Simulation summary

When Ca2CdMgO12Si4 (C2) is calculated with mBJ, the CBM effective mass is 0.50 m_e.
When Hf2GeSiO8 (C2/m) is calculated with RPBE, the CBM effective mass is 0.38 m_e.
We ran DFT-PBE on BaO6SrTiZr (Pm) and found that its CBM effective mass is 0.69 m_e.
When O4SiZn2 (Pbam) is calculated with DFT-PBEsol, the CBM effective mass is 0.28 m_e.